When HfScCu2Si2 (P21/m) is calculated with PET-OMAD-S (machine-learned potential), the shear modulus (VRH average) is 65.17 GPa, the E_Hill is 167.2 GPa, the Poisson's ratio (Voigt–Reuss–Hill average) is 0.283, the v_L (polycrystal) is 5.355 km/s, the polycrystalline shear wave velocity is 2.947 km/s and the Θ_D (elastic) is 396.5 K.
When Rh4Co6NiRu (P-1) is calculated with HSE06, the calculated VBM–CBM gap is 0.0 eV.
When ordered RhIn₀.₂₅Al₀.₇₅ (P4/mmm) (-3% biaxial strain in the (001) plane) is calculated with AM05, the DOS within ~0.2 eV of E_F is 0.280 states/eV per atom.
When CoTi (Pm-3m) (+2% biaxial strain in the (110) plane) is calculated with BEEF-vdW, the DOS within ~0.2 eV of E_F is 0.933 states/eV per atom, the average Fermi velocity is 3.319 10⁵ m/s, the degree of spin polarisation around E_F is 50.38 %, the maximum site-projected spin moment is 1.021 μ_B, the elastic strain energy is 7.313 meV/atom and the average in-plane stress (σ_xx + σ_yy)/2 (tensile > 0) is 4.793 GPa.
We ran PBEsol on Cu₅Li₄ (I4/mmm) and found that its calculated VBM–CBM gap is 0.0 eV.
We ran r2SCAN+D3(BJ) on B₅PAs₃Sb (R3m) (+1% biaxial strain in the (0001) plane) and found that its CBM effective mass is 0.32 m_0.
When AlTi₄C₂O (P-6m2) is calculated with r²SCAN, the calculated VBM–CBM gap is 0.0 eV.
When Ti₂MnSe₄ (C2/m) (spins parallel) is calculated with r²SCAN, the maximum site-projected spin moment is 3.921 μ_B.
When HfRb₄Te₄ (I-42m) is calculated with PBEsol, the mean atomic volume is 57 Å³ per atom.
We ran r²SCAN on HoFe3Zn2 (P6/mmm) and found that its frequency of the lowest Γ-point optical mode (negative values denote imaginary frequencies) is 49.34 1/cm.
We ran PBEsol on NiCuZr₄ (I422) and found that its bulk modulus B_0 is 124 GPa.
We ran PBEsol on SbBi₃ (Im-3m) (remark: doubtful) and found that its average Fermi velocity is 10.17 10⁵ m/s.
When Cd₃BeS₄ (I-42m) is calculated with TASK, the CBM effective mass is 0.25 m_0.
We ran PBEsol on In₃NiAg₄ (P2/m) (+1% biaxial strain in the (100) plane) and found that its mean atomic volume is 18 Å³ per atom.
When NiPdPtFe₅ (Amm2) is calculated with EAM (force field), the mean atomic volume is 12 Å³ per atom.
When Mo₃Ti₄ (Cm) (+2% biaxial strain in the (010) plane, other dimensions held) is calculated with PBEsol, the DOS within ~0.2 eV of E_F is 1.207 states/eV per atom, the elastic strain energy is 13.86 meV/atom and the average in-plane stress (σ_xx + σ_yy)/2 (tensile > 0) is 6.702 GPa.
We ran PBEsol on ReSnTeS2Se (Cm) (-3% biaxial strain in the (010) plane) and found that its DOS within ~0.4 eV of E_F is 0.415 states/eV per atom, its elastic strain energy is 12.05 meV/atom and its average in-plane stress (σ_xx + σ_yy)/2 (tensile > 0) is -2.944 GPa.
We ran PBEsol+DMFT on CuMnSc₂Ge₄ (Amm2) and found that its highest long-lived on-site d-electron moment in the paramagnetic (PM) phase is 1.142 μ_B, its maximum short-time (τ = 0) d-shell moment is 2.202 μ_B and its mass enhancement factor is 1.749.
We ran rVV10 on NbZrS₄ (P2/m) and found that its mean atomic volume is 21 Å³ per atom.
When unstrained HfO2 (phase not stated) is measured, the smallest direct gap is 5.9 eV. We ran HSE12 on t-HfO₂ (-0.8% uniaxial strain along [110]) and found that its calculated direct gap E_g,dir is 6.908 eV.
We ran r²SCAN on InAl4N2As3 (R3m) (on the lattice of InAl4N2P3) and found that its mean nearest-neighbour (NN) spacing is 2.101 Å and its average distance from the As site to its 4 nearest neighbors is 2.344 Å.
When ordered Ba₀.₅Sr₀.₅AgAuSnSe₄ (P2) is calculated with PBEsol, the mean atomic volume is 27 Å³ per atom.
We ran EAM (force field) on Cu₄Al₃ (I4/mmm) and found that its mean atomic volume is 14 Å³ per atom.
When a nanosheet of CuCl₂ (-2.4% uniaxial strain in its plane, at right angles to a shortest lattice vector) is calculated with r²SCAN (remark: doubtful), the maximum site-projected spin moment is 0.553 μ_B.